When PbP7 (space group P21/c) is calculated with r2SCAN+SOC (remark: The undoped crystal's own electrons and holes change the coefficient by 10 μV/K or more up to 10¹⁸ per cm³ at 900 K, and the second set's often at heavier doping and lower temperature too. Those values hang on the gap, and on giving electrons and holes the same relaxation time. r2SCAN usually makes a gap too narrow. HSE06 gives these bands a gap of 1.21 eV), the undoped conductivity over relaxation time (best conducting, 600 K) is 0.0024 ×10¹⁸ per Ω m s, the undoped conductivity over relaxation time (best conducting, 900 K) is 0.084 ×10¹⁸ per Ω m s, the undoped conductivity over relaxation time (second, 600 K) is 0.0014 ×10¹⁸ per Ω m s, the undoped conductivity over relaxation time (second, 900 K) is 0.041 ×10¹⁸ per Ω m s, the undoped conductivity over relaxation time (third, 600 K) is 0.00038 ×10¹⁸ per Ω m s and the undoped conductivity over relaxation time (third, 900 K) is 0.011 ×10¹⁸ per Ω m s.
When orthorhombic CoCuS4Sn (space group Imma, #74) is calculated with DFT-r2SCAN, the highest phonon frequency is 401 cm-1, the mean phonon frequency is 234 cm-1, the Debye temperature of the mean phonon frequency is 448 K, the widest phonon gap is 0 cm-1, the zero point energy is 43.5 meV/atom and the isochoric specific heat at 298 K is 0.420 J/(g K).
We ran HSE06+SOC on n-type carriers in orthorhombic CdO2Zn (space group Pna21, #33) and found that its Seebeck coefficient at 300 K (doping 1e+18 per cm³) is -290 μV/K, its Seebeck coefficient at 300 K (doping 1e+19 per cm³) is -120 μV/K and its Seebeck coefficient at 300 K (doping 1e+20 per cm³) is -32 μV/K.
When tetragonal FeMg30O32Zn (space group P4/mmm, #123) (evaluated at temperature T = 600 K) is calculated with r2SCAN+U, the cubic forces at classical thermal displacements percent of harmonic is 18 and the four phonon percent of heat carrying phonons scattering is 8.
When orthorhombic CuO3Y (space group Pbcm, #57) is calculated with DFT-r2SCAN, the static dielectric constant is 13.5.
We ran DFT-r2SCAN on monoclinic BaInO4Y (space group P21/c, #14) and found that its rms displacement at 298 K (In, a) is 0.068 Å, its rms displacement at 298 K (In, b) is 0.070 Å, its rms displacement at 298 K (In, c) is 0.061 Å, its rms displacement at 298 K (O, a) is 0.092 Å, its rms displacement at 298 K (O, b) is 0.091 Å and its rms displacement at 298 K (O, c) is 0.093 Å.
When triclinic AlCu4In3Se8 (space group P1, #1) is calculated with DFT-r2SCAN, the electronic permittivity is 10.1, the ionic permittivity is 2.69, the refractive index is 3.17, the birefringence is 0.009, the reflectance below the gap is 0.271 and the electronic polarisability is 68.3 Å³ per formula unit.
We ran DFT-r2SCAN on the Ag 3d level in cubic Ag3S4Ta (space group P-43m, #215) (reference: silver, in space group 225) and found that its binding energy from the valence band top is 367.95 eV, its binding energy shift is -0.35 eV, its initial state part of the shift is -1.20 eV and its screening part of the shift is 0.85 eV.